Computed values

amorphous Si3N4 with 4.3 NH2/nm² and 4.3 NH/nm², band of the symmetric N-H stretch of weakly hydrogen-bonded NH2 bonded to Si (one mode per cell) at the reacting site after the step N-H* + SiMe3(NMe2) → N-SiMe3* + HNMe2, 1.2 nm² cell
functional: r2SCAN+rVV10
remark: such values missed their lab check in r2SCAN+rVV10; one small patch, and a learned potential made the glass; the product may have lower forms
band position (harmonic approximation): 3422 cm⁻¹
harmonic frequency with H replaced by D: 2478 cm⁻¹

low-cristobalite SiO2(101) (single-silanol coverage: 4.9 nm⁻²), band of the Hf-N stretch of N bonded to two C and Hf (mixed with the rock of CH3 bonded to N; symmetric N-C stretch of CH3 bonded to N; the higher in wavenumber of 2 such; one mode per cell) at the reacting site after the step O-H* + HfCp(NMe2)3 → O-Hf(C5H5)(NMe2)2* + HNMe2, 1.6 nm² cell
functional: DFT (PBEsol)
remark: such values missed their lab check in r2SCAN+rVV10; the product may have lower forms
band position (harmonic approximation): 528 cm⁻¹

hexagonal La2O3 (P-3m1, No. 164), silicon-on-lanthanum substitution next to interstitial oxygen, charge -1, at a 4-fold site of O, C1 but nearly Cs symmetry, local vibrational mode: the 2nd highest of 5
functional: RPBE at r2SCAN's lattice
remark: its lab check passed, but had no case like this; the structure may be metastable in r2SCAN
harmonic wavenumber ν̃: 775 cm⁻¹

monoclinic HfO2 (P21/c), Ti on Hf's site next to interstitial N, charge +2, C1 symmetry, local vibrational mode: the highest of 2
functional: RPBE at r2SCAN's lattice
remark: its lab check passed, but had no case like this
harmonic wavenumber ν̃: 1065 cm⁻¹

otherwise H-terminated Si(110), band of the symmetric Ge-H stretch of GeH3 bonded to Si (mixed with the symmetric Ge-H stretch of GeH3 bonded to Ge; one mode per cell) at the reacting site after the step Ge2H6(g) → GeH3* + GeH3* (at two bonded surface atoms (bare Si and bare Ge)), 1.3 nm² cell
functional: r2SCAN+rVV10
remark: the product may have lower forms
band position (harmonic approximation): 2109 cm⁻¹
Morse estimate of the anharmonic vibrational wave number: 2031 cm⁻¹
harmonic frequency with H replaced by D: 1497 cm⁻¹

wurtzite GaN (P63mc), P on N's site next to interstitial F, charge -1, Cs symmetry, local vibrational mode: the 3rd highest of 9, mostly of atoms other than the defect's F, in a phonon gap
functional: r2SCAN meta-GGA
remark: its lab check passed, but had no case like this; the structure may be metastable in r2SCAN
harmonic wavenumber ν̃: 518 cm⁻¹

ZB GaAs, nitrogen-on-arsenic substitution next to a hydrogen interstitial, charge 0, C3v symmetry, local vibrational mode: the highest of 4, mainly a stretch of N-H
functional: RPBE at r2SCAN's lattice
harmonic frequency calculated in the 64-atom host supercell with one k-point: 2876 cm⁻¹

clean Mo(110), band of the C-C stretch of C bonded to three C and Mo (mixed with the bend of CH bonded to two C and three Mo; one mode per cell) at the reacting site after the step Pt(MeCp)Me3 → Pt(MeCp)Me2* + Me*, 1.1 nm² cell
functional: DFT (PBEsol)
remark: such values missed their lab check in r2SCAN+rVV10; other bonds also changed, which the equation doesn't show; the product may have lower forms
band position (harmonic approximation): 812 cm⁻¹

zinc-blende InP (F-43m, No. 216), boron-on-indium substitution next to a hydrogen interstitial, charge +1, C3v symmetry, local vibrational mode: the 7th highest of 10, mostly of atoms other than the defect's H and B, 2-fold degenerate, in a phonon gap
functional: r2SCAN meta-GGA
remark: its lab check passed, but had no case like this
harmonic wavenumber ν̃: 253 cm⁻¹

a-InGaZnO4 (6.9 OH/nm²), band of the umbrella of CH3 bonded to Al (2 modes per cell) at the reacting site after the step O-H* + AlMe3 → O-AlMe2* + CH4, 1.2 nm² cell
functional: rev-vdW-DF2
remark: such values missed their lab check in r2SCAN+rVV10; one small patch, and a learned potential made the glass; the product may have lower forms
harmonic vibrational frequency (intensity-weighted average): 1164 cm⁻¹

clean Ir(111), band of the symmetric Ta-Cl stretch of Cl bonded to Ir and Ta (one mode per cell) at the reacting site after the step TaCl5 → TaCl4* + Cl*, 1.0 nm² cell
functional: DFT (PBEsol)
remark: such values missed their lab check in r2SCAN+rVV10; the product may have lower forms
band position (harmonic approximation): 310 cm⁻¹

2H-MoS2, titanium-on-molybdenum substitution next to a hydrogen interstitial, 2H polytype, at the measured lattice, charge -1, Cs symmetry, local vibrational mode: the 3rd highest of 3, a bend or wag of H across its bond to S
functional: RPBE
remark: the structure may be metastable in r2SCAN
harmonic wavenumber ν̃: 501 cm⁻¹

clean Ru(0001), band of the in-plane vibration of H bonded to three Ru (mixed with the up-and-down vibration of H bonded to three Ru; the higher in wavenumber of 2 such; one mode per cell) at the reacting site after the step C5H5* → C5H4* + H* (earlier: Cp is adsorbed alone), 1.0 nm² cell
functional: r2SCAN+rVV10
remark: such values missed their lab check in r2SCAN+rVV10; the product may have lower forms
band position (harmonic approximation): 823 cm⁻¹
harmonic frequency with H replaced by D: 582 cm⁻¹

OH-terminated α-Al2O3(0001) with 15.3 bridging OH nm⁻², band of the O-H stretch of hydrogen-bonded OH bonded to Hf (one mode per cell) at the reacting site after the step O-H* + O-Hf(OH)3* → (O)2Hf(OH)2* + H2O (earlier: HfCl4 binds at O-H and loses Cl as HCl, then H2O replaces the grafted group's Cl with OH, releasing HCl (three times)), 1.4 nm² cell
functional: rev-vdW-DF2
remark: such values missed their lab check in r2SCAN+rVV10; the product may have lower forms
band position (harmonic approximation): 3597 cm⁻¹

beta-Ga2O3 (C2/m), Be on Ga's site next to C on O's site, charge +1, at a 4-fold site of Ga, 4-fold site of Ga and a 3-fold site of O, C1 symmetry, local vibrational mode: the highest of 3, mainly a stretch of O-C
functional: RPBE at r2SCAN's lattice
remark: its lab check passed, but had no case like this
harmonic wavenumber ν̃: 1406 cm⁻¹

4H-SiC, silicon-on-carbon antisite next to a vacancy on the carbon sublattice, 4H polytype, charge +1, C1 symmetry, local vibrational mode: the 2nd highest of 2, in a phonon gap
functional: HSE06 at r2SCAN's lattice
remark: its lab check passed, but had no case like this
harmonic wavenumber ν̃: 649 cm⁻¹

cubic AlAs, vacancy on the arsenic sublattice next to a hydrogen interstitial, charge -1, Cs symmetry, local vibrational mode: the highest of 5, mainly a stretch of Al-H
functional: PBEsol at r2SCAN's lattice
remark: rough, as the stretch pulls hard on its neighbours
harmonic frequency calculated in the 64-atom host supercell with one k-point: 1661 cm⁻¹

cubic Y2O3 (Ia-3), Al on Y's site next to interstitial O, charge -2, C1 symmetry, local vibrational mode: the 3rd highest of 5, mainly a stretch of O-Al
functional: r2SCAN meta-GGA
remark: its lab check passed, but had no case like this
harmonic wavenumber ν̃: 707 cm⁻¹
harmonic wavenumber after ¹⁶O → ¹⁸O isotopic substitution of one oxygen atom 1.80 Å from the defect's aluminum: 690 cm⁻¹